Sr2SBr2 (P-3m1) by PBEsol's bands and phonons, by Fröhlich's formula => Fröhlich parameter max(α_e, α_h) 3.4
Li3VO4 (Pmn21) by PBEsol's bands and phonons, by Fröhlich's formula => Fröhlich parameter max(α_e, α_h) 7.0